Calculated properties

According to DFT (LDA), Ga2AlAs2Sb (space group Cm) (+0.75% shear strain between [001] and [010]) has a calculated VBM–CBM gap of 0.2 eV.
At the HSE06@PBE level, InGa3Se2S2 (space group P3m1) (+2% uniaxial strain along [11-20], other dimensions held) shows a calculated VBM–CBM gap of 1.4 eV.